First-principles data

Q: What does PBEsol ΔSCF on r²SCAN+rVV10 geometries give for a Si atom (bonded to 3 C and Cl) of intact adsorbed SiMe3Cl on clean (001) face of HfO<sub>2</sub> in the monoclinic phase (adsorbed at an areal density of 0.95/nm²) (remark: its lab check passed, but had no case like this; the surface is metastable, as it has a lower form; at best metastable, as a reacted form is lower; a bond of the surface opens)?
A: The Si 2p3/2 core-level binding energy (CLBE, from the surface's pre-adsorption vacuum level, aligned to one measured peak) is 107.42 eV.

Task: estimate the PBEsol ΔSCF on r²SCAN+rVV10 geometries result for a surface Si atom (bonded to Si and 4 Ti, and to Zr of the adsorbate; level with the adsorbate-free surface's top heavy atom; one of 2 alike) beside reacted ZrCp(NMe2)3 (split into C9H17N2Zr (on Si and Ti) and C2H6N (on Ti)) on bare C54-TiSi2(001) (coverage 0.64 per nm²) (remark: its lab check passed, but had no case like this; the thin slab distorts; the surface is metastable, as it has a lower form; other products may be lower).
Answer: Si 2p3/2 BE (vs. E<sub>F</sub>, one-point calibration to experiment) 99.22 eV and ΔE<sub>B</sub>(Si 2p3/2) relative to the substrate line 0.06 eV

Q: What does HSE06 ΔSCF on r²SCAN+rVV10 geometries give for a surface Si atom (bonded to 3 Si, and to Cu of the adsorbate; 0.1 Å below the adsorbate-free surface's top heavy atom) beside the adsorbed product of the step Si-H* + Cu(dmap)2 → Si-Cu(dmap)* + Hdmap (dmap = 1-dimethylamino-2-propoxo) on Si(100)-(2×1), with one H on each dimer atom (coverage 0.85 per nm²) (remark: its lab check passed, but had no case like this; the product may have lower forms)?
A: The Si 2p3/2 core-level binding energy (CLBE, from the surface's pre-adsorption vacuum level, aligned to one measured peak) is 103.74 eV and the ΔE<sub>B</sub>(Si 2p3/2) relative to the substrate line is -0.17 eV.